With rev-vdW-DF2, we obtain for the reaction CH3CH* → CH2CH* + H* on Co/Si-terminated CoSi(100) (remark: this method missed its lab check) an activation barrier from the adsorbed reactant of 0.26 eV.
Calculations on the breakup of surface-bound Ti(CH₃)Cl into surface-bound Ti(CH₃) and Cl fragments on (021)-oriented, Si-terminated C49 TiSi₂ (crystal axes chosen so that a < c < b) with RPBE//rev-vdW-DF2 yield an activation barrier from the adsorbed reactant of 0.59 eV.
Calculations on scission of surface-bound Ti(NH)I₃ into surface-bound TiI₃ and NH on the N/Ti termination of TiN(100) with rev-vdW-DF2 (remark: this method missed its lab check) yield an activation barrier from the adsorbed reactant of 2.62 eV.
Calculations on dissociation of adsorbed Ru(OH) into Ru* and OH* on Ru(101̄5) with optB88-vdW//rev-vdW-DF2 (remark: the same calculation in rev-vdW-DF2 missed its lab check) yield an activation barrier from the adsorbed reactant of 0.50 eV.
With optB88-vdW//rev-vdW-DF2, we obtain for the loss of one O atom from adsorbed MoOF₃ to the Mo(110) surface, leaving MoF₃* and O* (remark: the same calculation in rev-vdW-DF2 missed its lab check; the saddle has no imaginary mode on a rigid slab; an earlier saddle may be higher) an activation barrier from the adsorbed reactant of 0.37 eV.
Calculations on the decomposition of surface-bound N₂H₄ to surface-bound NH₂NH and H on Rh(111) with 2.0 coadsorbed CH₂CHCH₂ per nm² (slab cell with a surface area of 1.01 nm²) with optB88-vdW//rev-vdW-DF2 (remark: the same calculation in rev-vdW-DF2 missed its lab check on clean surfaces' barriers) yield an activation barrier from the adsorbed reactant of 0.77 eV, a reverse activation barrier from the separately adsorbed products of 1.14 eV and an energy of the transition state less that on the clean surface, both relative to the gas of 0.22 eV.
With optB88-vdW//rev-vdW-DF2, we obtain for the decomposition of chemisorbed or physisorbed CH₃N(CH)CH₂ to surface-bound CH₃N(CH)CH and H on Al/Rh-terminated RhAl(110) (remark: the same calculation in rev-vdW-DF2 missed its lab check) an activation barrier from the adsorbed reactant of 0.80 eV.
Calculations on the reaction CH3C(CH)(CH3)NH2* → CH3C(CH)CH3* + NH2* on Cu(111) with optB88-vdW//rev-vdW-DF2 (remark: the same calculation in rev-vdW-DF2 missed its lab check) yield an activation barrier from the adsorbed reactant of 1.11 eV.
Calculations on CHCCH* dissociation to CHC* + CH* on CoSi₂(111)-Si with r2SCAN+rVV10//rev-vdW-DF2 (remark: the same calculation in rev-vdW-DF2 missed its lab check) yield an activation barrier from the adsorbed reactant of 1.49 eV.
With rev-vdW-DF2, we obtain for TaCl₂* → TaCl* + Cl* on the Si-terminated TaSi₂(101̄2) surface (remark: this method missed its lab check) an activation barrier from the adsorbed reactant of 0.22 eV.
With optB88-vdW//rev-vdW-DF2, we obtain for the dissociation step *CCHCHCH(C)O → *CHCHC + *CCHO on the (211) facet of Ir (remark: the same calculation in rev-vdW-DF2 missed its lab check) an activation barrier from the adsorbed reactant of 0.65 eV.
Calculations on the reaction HMe-amd* → Me-amd* + H* on Si-terminated NiSi2(111) (HMe-amd: N,N'-dimethylacetamidine, Me-amd: N,N'-dimethylacetamidinate) with RPBE//rev-vdW-DF2 yield an activation barrier from the adsorbed reactant of 0.85 eV and an energy of the transition state relative to the gas-phase reactant of 0.42 eV.
With optB88-vdW//rev-vdW-DF2, we obtain for the reaction cyclo[C(C)CHCHCHCH]* → CHCHCHC(C)CH* on Ni-terminated δ-Ni2Si(100) (axes b < a < c) (remark: the same calculation in rev-vdW-DF2 missed its lab check) an activation barrier from the adsorbed reactant of 1.62 eV.
Calculations on Al(C₂H₅)₃Br* ⟶ Al(C₂H₅)₃* + Br* at the Al-terminated (110) facet of γ-phase TiAl with rev-vdW-DF2 (remark: this method missed its lab check) yield an activation barrier from the adsorbed reactant of 0.43 eV.
Calculations on the surface reaction Mo(HBr)(NH₂)(ads) → Mo(NH₂)(ads) + HBr(ads) on Mo/N-terminated β-Mo₂N(001) with optB88-vdW//rev-vdW-DF2 (remark: the same calculation in rev-vdW-DF2 missed its lab check) yield an activation barrier from the adsorbed reactant of 0.49 eV.
With r2SCAN+rVV10//rev-vdW-DF2, we obtain for the process *cyclo-C5H5 → *CHCHCHCHCH on the Ni(111) facet (remark: the same calculation in rev-vdW-DF2 missed its lab check) an activation barrier from the adsorbed reactant of 0.91 eV.